formula & space group & functional & atomic volume [A^3/atom] \\
\hline
Co3Cu6Ti2Zr & Fmmm & HSE & 12.5 \\